Simulation summary

crystal; space group; system; theory; remark; result
Ti4W2CN; P-3m1; -; rSCAN; -; average DOS within approximately ±0.2 eV of the Fermi level 0.814 states/eV per atom
MoVS2Se2; P-6m2; -; DFT-LDA; -; "average DOS within approximately ±0.2 eV of the Fermi level 0.567 states/eV per atom; highest spin moment of any atom 0.000 Bohr magnetons"
B2 TiRu; Pm-3m; (001) in-plane biaxial strain of -2.4%, no out-of-plane cell relaxation; r2SCAN meta-GGA; -; "average DOS within approximately ±0.2 eV of the Fermi level 0.228 states/eV per atom; average band velocity magnitude at E_F 7.811 10⁵ m/s; elastic strain energy 33.62 meV per atom; half-trace of the in-plane stress tensor (compression negative) -15.38 GPa"
PtPd2NiSi4; Pm; -; DFT (PBE); -; average DOS within approximately ±0.2 eV of the Fermi level 0.301 states/eV per atom
NaGa4; I4/mmm; -; LDA (VWN); -; average DOS within approximately ±0.2 eV of the Fermi level 0.265 states/eV per atom
TaOTe; Pmn2_1; at 7.5 GPa; r2SCAN meta-GGA; -; average DOS within approximately ±0.2 eV of the Fermi level 0.554 states/eV per atom
rock-salt TaC; Fm-3m; -; PBE+SOC; -; "average DOS within approximately ±0.2 eV of the Fermi level 0.325 states/eV per atom; average band velocity magnitude at E_F 9.298 10⁵ m/s"
Fe2Ni2N; P4/mmm; -2.4% biaxial strain in the (001) plane; DFT (PBE); -; "average DOS within approximately ±0.2 eV of the Fermi level 0.850 states/eV per atom; electron spin polarization in an energy window around E_F -62.77 %; highest spin moment of any atom 2.756 Bohr magnetons; elastic strain energy 16.85 meV per atom; half-trace of the in-plane stress tensor (compression negative) -11.22 GPa"
MgPdF4; Cmmm; (010) biaxial strain, ε = +2%; PW91; -; "average DOS within approximately ±0.2 eV of the Fermi level 0.894 states/eV per atom; elastic strain energy 6.236 meV per atom; half-trace of the in-plane stress tensor (compression negative) 3.517 GPa"
Sn4SSe2Te; Pm; on the lattice of Ge4SSe2Te; rev-vdW-DF2; doubtful; average DOS within approximately ±0.2 eV of the Fermi level 0.067 states/eV per atom
TiNbC2; R-3m; -; DFT (PBEsol); -; "average DOS within approximately ±0.2 eV of the Fermi level 0.318 states/eV per atom; average band velocity magnitude at E_F 6.101 10⁵ m/s"
ordered Zr0.5Ti0.5Si2; F222; -; DFT (PBE); -; average DOS within approximately ±0.2 eV of the Fermi level 0.358 states/eV per atom